LaCo2B2 (I4/mmm, #139), -3% biaxial strain in the (001) plane | MACE-MPA-0 (machine-learned potential) | volume: 12.8 Å3/atom